{"formula": "Σ13 (320)[001] symmetric tilt grain boundary in β-Sn", "xc": "RPBE", "remark": "the same calculation in r2SCAN missed its lab check; may depend on the cell's size", "grain boundary formation energy [J/m2]": 0.166}
{"formula": "N–Rh pair (neutral atoms, isolated)", "case": "most stable electronic state found, plus sign indicates excess positive charge on the Rh side", "xc": "scalar-relativistic r2SCAN", "electric dipole moment at an internuclear distance of 0.15 Å [D]": -0.84, "electric dipole moment at an internuclear distance of 0.2 Å [D]": -0.44, "electric dipole moment at an internuclear distance of 0.25 Å [D]": -0.26, "electric dipole moment at an internuclear distance of 0.3 Å [D]": -0.21, "electric dipole moment at an internuclear distance of 0.35 Å [D]": -0.35, "electric dipole moment at an internuclear distance of 0.4 Å [D]": 1.94}
{"formula": "hydroxylated α-cristobalite SiO₂(101) with 4.9 single silanols per nm²", "case": "reaction O-SiMe3* + BCl3 → O-BCl2* + SiMe3Cl (inhibitor's displacement; following O-H* + SiMe3(NMe2) → O-SiMe3* + HNMe2; the grafted Si is bonded to one O of the surface), 1.63 nm² slab cell", "xc": "transition-state theory on HSE06-D3(BJ)//r2SCAN+rVV10", "remark": "not checked against measurements", "log10 of the reaction rate per free site in s⁻¹ from the gas at 1 Torr and 100 °C": -18.4, "log10 of the reaction rate per free site in s⁻¹ from the gas at 1 Torr and 200 °C": -14.7, "log10 of the reaction rate per free site in s⁻¹ from the gas at 1 Torr and 300 °C": -12.2, "log10 of the reaction rate per free site in s⁻¹ from the gas at 1 Torr and 400 °C": -10.5, "log10 of the rate constant in s⁻¹ from the adsorbed state at 100 °C": -14.9, "log10 of the rate constant in s⁻¹ from the adsorbed state at 200 °C": -9.4}
{"formula": "thermal ALD of MoSi2 on Si-terminated tetragonal MoSi2(112) from MoH2Cp2, then SiCl4, then H2", "case": "doses: 10 Pa for 2 s then 100 Pa for 10 s then 100 Pa for 10 s, with 5 s purges", "xc": "a mean-field microkinetic model on RPBE//rev-vdW-DF2 (worse than guessing on published processes)", "remark": "this model missed its lab check; growth from the precursor alone may be false; the model has no sink for the precursor's carbon, so any that stays limits growth; no growth of MoSi2; that may be false, as this functional puts deposition too far uphill", "net number of Mo atoms deposited per unit area per cycle at 400 °C [atoms/nm²]": 0.00, "net number of Si atoms deposited per unit area per cycle at 400 °C [atoms/nm²]": 0.00}
{"formula": "dissociation of adsorbed AlH(N(CH₃)₃) into adsorbed AlH and adsorbed N(CH₃)₃ on Mo(110)", "xc": "harmonic transition-state theory on rev-vdW-DF2", "remark": "this method missed its lab check on barriers", "decadic logarithm of the forward rate coefficient in s⁻¹ at 200 °C": 1.0, "decadic logarithm of the forward rate coefficient in s⁻¹ at 300 °C": 3.1, "decadic logarithm of the forward rate coefficient in s⁻¹ at 400 °C": 4.6, "log₁₀(k_−1/s⁻¹), reverse step, per site with θ = 1 for each reacting adsorbate, T = 300 °C": 6.3}
{"formula": "F on O's site in amorphous InGaZnO4 of low density (5.24 g/cm³)", "case": "at an O site originally bonded to Ga at 1.80 Å, Ga at 1.87 Å, Zn at 1.95 Å", "xc": "DFT-HSE06", "remark": "a learned potential made the glass; not checked against measurements; one site in one model", "V_O filling energy per ½F₂ (charge 0 vacant, +1 occupied, εF at the CBM, negative if energy is released) [eV]": -4.10, "V_O filling energy per ½F₂ (charge +2 vacant, +1 occupied, εF at the CBM, negative if energy is released) [eV]": -3.98}
{"formula": "amorphous In-Ga-O with In:Ga = 3:1", "case": "H atom (neighbours Ga at 1.68 Å (which has 4 O), In at 1.74 Å (5 O); nearest O at 2.27 and 2.39 Å) at interstitial H (charge -1; as H on metal; nearest metals Ga at 1.7 Å, In at 1.7 Å, Ga at 2.6 Å, In at 2.9 Å and In at 3.4 Å)", "xc": "HSE06 on r2SCAN geometries", "remark": "such values missed their lab check, which had only other elements; a learned potential made the glass; usually not the lowest form at this charge; includes a lasting rearrangement of the glass", "²H QCC (C_Q) [MHz]": 0.114, "electric field gradient asymmetry parameter": 0.05}
{"formula": "zinc-blende GaP", "sg": "F-43m", "case": "As on Ga's site", "xc": "DFT-HSE06", "most positive stable charge [e]": 2}